r²SCAN+rVV10 predicts that InMgRbCl6 [P312] has a distance to the next valence band of 0.00 eV.

r2SCAN predicts that MgKHBr2 [P4/mmm] has a distance to the next valence band of 0.66 eV.

r²SCAN+rVV10 predicts that LiK5As2 [P6_3/mmc] has a distance to the next valence band of 0.00 eV.

r2SCAN gives Ga2Se2S [Cc] a distance to the next valence band of 0.61 eV.

r2SCAN gives TaMnFeGe [F-43m] a distance to the next valence band of 0.00 eV.

r²SCAN+rVV10 gives CdTl2K2Cl6 [C2/m] a distance to the next valence band of 0.24 eV.

r2SCAN gives TaCu3Te2S2 [Cmm2] a distance to the next valence band of 0.00 eV.

r²SCAN+rVV10 gives C13H21Cl2Ir [P-1] a distance to the next valence band of 0.00 eV.

r²SCAN+rVV10 gives Ca2IBr3 [R-3m] a distance to the next valence band of 0.14 eV.

r2SCAN predicts that AlCa3N3 [P6_3/m] has a distance to the next valence band of 0.03 eV.

r2SCAN gives AgRbO [I4/mmm] a distance to the next valence band of 0.27 eV.

r²SCAN+rVV10 predicts that C5H4O3 [P2_12_12_1] has a distance to the next valence band of 0.00 eV.

r²SCAN+rVV10 gives Tl2HgSiTe4 [I-42m] a distance to the next valence band of 0.34 eV.

r²SCAN+rVV10 gives In2Mg3S6 [R3] a distance to the next valence band of 0.40 eV.

r2SCAN predicts that NbNa7P4 [Pmn2_1] has a distance to the next valence band of 0.00 eV.

r2SCAN predicts that Rb2HAsO4·2H2O [P2_1/c] has a distance to the next valence band of 0.00 eV.